First-principles data

r2SCAN+rVV10 gives monoclinic Mo2SSe3 [No. 12] an energy of formation of -0.83 eV per atom.